Computed values

formula & case & theory & remark & Arrhenius activation energy referenced to the adsorbed state at 250 °C [eV] & log10 of the surface reaction rate constant relative to the adsorbed state, k in s⁻¹, T = 250 °C & log10 of the site-normalized forward reaction rate in s⁻¹ at 250 °C, treating the reaction as irreversible \\
\hline
methylated amorphous SiO2 (a model of SiOCH), with 2.8 Si-CH3 and 1.4 OH per nm², carrying the product of O-H* + Ru(EtCp)2 → O-Ru(EtCp)* + EtCpH & reaction Ru(EtCp)* + H2 → RuH* + EtCpH, supercell area 1.45 nm², p$_{gas}$ = 10 Pa & transition-state theory on rev-vdW-DF2//r²SCAN+rVV10 & not checked against measurements; a lower path may exist; a spin crossing wasn't calculated; one patch of a glass that a learned potential made; the precursor's own reaction is doubtful; the slab may have a lower form & 1.73 & -3.4 & -10.7 \\